DFT results

When ordered Mg0.2Cd0.8O (space group R3m) is calculated with DFT-LDA, the heat of formation is -1.56 eV per atom.
When PbGeSeTe (space group R3m) is calculated with SCAN (remark: doubtful: it includes the strain energy of another functional's geometry), the heat of formation is -0.26 eV per atom.
When SiC (space group P63/mmc) is calculated with GGA-PBEsol, the heat of formation is 0.43 eV per atom. In the lab, SiC (phase not stated) shows a formation enthalpy of -15 kcal/mol (298 K).
We ran rSCAN on Nb4Ga3Al (space group Pmmm) (remark: doubtful: it includes the strain energy of another functional's geometry) and found that its heat of formation is -0.31 eV per atom.
We ran WC on SrPbTi2O6 (space group I-42m) (remark: doubtful: it includes the strain energy of another functional's geometry) and found that its heat of formation is -2.82 eV per atom.
We ran r²SCAN+D3(BJ) on SnTiSSe3 (space group P3m1) and found that its heat of formation is -0.88 eV per atom.
When ordered NiGe0.5Si0.5 (space group P21/m) is calculated with GGA-PBEsol (remark: doubtful: it includes the strain energy of another functional's geometry), the heat of formation is -0.47 eV per atom.
We ran GGA-PBE on NbCrPb (space group P-62m) (remark: doubtful: it includes the strain energy of another functional's geometry) and found that its heat of formation is 0.57 eV per atom.
When double perovskite Ba2NiWO6 is calculated with GGA-PBEsol, the heat of formation is -2.37 eV per atom.
We ran GGA-PBEsol on A15 Nb3Pt and found that its heat of formation is -0.42 eV per atom.
We ran r2SCAN meta-GGA on Sn2SbVO6 (space group Pmm2) (remark: doubtful: it includes the strain energy of another functional's geometry) and found that its heat of formation is -1.48 eV per atom.
We ran GGA-PBE on HfZrMoN3 (space group Imm2) and found that its heat of formation is -1.15 eV per atom.
When Ga4Se3S (space group P3m1) is calculated with PBEsol+D3(BJ), the heat of formation is -0.61 eV per atom.
We ran MACE-MPA-0 (machine-learned potential) on ordered Ge0.1Si0.9 (space group I-4) and found that its heat of formation is 0.00 eV per atom.
We ran optB88-vdW on Ti4Si3Ge (space group Pmmm) (remark: doubtful: it includes the strain energy of another functional's geometry) and found that its heat of formation is -0.44 eV per atom.
We ran r2SCAN meta-GGA on BaPbRu2O6 (space group I-42m) (remark: doubtful: it includes the strain energy of another functional's geometry) and found that its heat of formation is -1.59 eV per atom.
We ran r²SCAN+D3(BJ) on MnC2O6 (space group P21/c) (spins ferromagnetic) and found that its heat of formation is -1.47 eV per atom.
We ran DFT-LDA on ordered Si2.5Ge0.5C2 (space group R3m) and found that its heat of formation is -0.01 eV per atom.
We ran PET-OMat-S (machine-learned potential) on Rb3NbSe4 (space group I-42m) and found that its heat of formation is -1.05 eV per atom.
When Pt2GeSi (space group Pmc21) is calculated with GGA-PBEsol (remark: doubtful: it includes the strain energy of another functional's geometry), the heat of formation is -0.59 eV per atom.
We ran DFT-LDA on HfZrN (space group Pm) (remark: doubtful: it includes the strain energy of another functional's geometry) and found that its heat of formation is -1.68 eV per atom.
When CuGaCl4 (space group P2/m) is calculated with PBE+D3(BJ), the heat of formation is -0.89 eV per atom.
We ran r2SCAN meta-GGA on MgCoO2 (space group R-3m) (remark: doubtful: it includes the strain energy of another functional's geometry) and found that its heat of formation is -2.02 eV per atom.
We ran r2SCAN meta-GGA on SrZrAl8 (space group C2/m) and found that its heat of formation is -0.15 eV per atom.
When ordered In0.5Al0.5SbN2 (space group P3m1) is calculated with optB88-vdW, the heat of formation is 0.09 eV per atom.
When Ge3SiC4 (space group P3m1) is calculated with PBE+D3(BJ), the heat of formation is 0.71 eV per atom.
When AlSbO4 (space group P63mc) is calculated with GGA-PBE, the heat of formation is -1.78 eV per atom.
When GeSb2Se4 (space group I-4m2) is calculated with rev-vdW-DF2, the heat of formation is -0.17 eV per atom.
We ran GGA-PBE on W3NbS6Se2 (space group P3m1) (remark: doubtful: it includes the strain energy of another functional's geometry) and found that its heat of formation is -0.81 eV per atom.
We ran r2SCAN meta-GGA on Sn3Bi2 (space group P-3m1) (remark: doubtful: it includes the strain energy of another functional's geometry) and found that its heat of formation is 0.22 eV per atom.
We ran PBEsol+D3(BJ) on Li2PbIn (space group Fm-3m) and found that its heat of formation is -0.34 eV per atom.
When CuBO2 (space group P21/c) is calculated with GGA-PBEsol, the heat of formation is -1.56 eV per atom.